Within r2SCAN, tetragonal AgCu2O4 (#88) is found to have an imaginary part of the interband dielectric function at 0.5 eV of 10, an imaginary part of the interband dielectric function at 0.75 eV of 4.6, an imaginary part of the interband dielectric function at 1 eV of 5.1, an imaginary part of the interband dielectric function at 1.25 eV of 11, an imaginary part of the interband dielectric function at 1.5 eV of 20 and an imaginary part of the interband dielectric function at 2 eV of 12.

Within r2SCAN, orthorhombic La4CoIr (#65) is found to have an imaginary part of the interband dielectric function at 0.5 eV of 36, an imaginary part of the interband dielectric function at 0.75 eV of 28, an imaginary part of the interband dielectric function at 1 eV of 26, an imaginary part of the interband dielectric function at 1.25 eV of 33, an imaginary part of the interband dielectric function at 1.5 eV of 33 and an imaginary part of the interband dielectric function at 2 eV of 18.

Within r2SCAN, Ti4NbCo3 (Pmmm) is found to have an imaginary part of the interband dielectric function at 3 eV of 23 and an imaginary part of the interband dielectric function at 5 eV of 9.4.

Within r2SCAN, orthorhombic Y2Zn5Sn (#63) is found to have an imaginary part of the interband dielectric function at 3 eV of 17 and an imaginary part of the interband dielectric function at 5 eV of 7.9.

Within r2SCAN, orthorhombic YPtZn4 (#63) is found to have an imaginary part of the interband dielectric function at 3 eV of 8.3 and an imaginary part of the interband dielectric function at 5 eV of 5.5.

Within r2SCAN, monoclinic Y2Cu2Al3 (#12) is found to have an imaginary part of the interband dielectric function at 3 eV of 11 and an imaginary part of the interband dielectric function at 5 eV of 8.1.

rhombohedral Hf2InP (#160) was studied in r2SCAN, where its imaginary part of the interband dielectric function at 0.5 eV equals 30, its imaginary part of the interband dielectric function at 0.75 eV equals 27, its imaginary part of the interband dielectric function at 1 eV equals 27, its imaginary part of the interband dielectric function at 1.25 eV equals 25, its imaginary part of the interband dielectric function at 1.5 eV equals 22 and its imaginary part of the interband dielectric function at 2 eV equals 19.

tetragonal CrBe12 (#139) was studied in r2SCAN, where its imaginary part of the interband dielectric function at 3 eV equals 17 and its imaginary part of the interband dielectric function at 5 eV equals 12.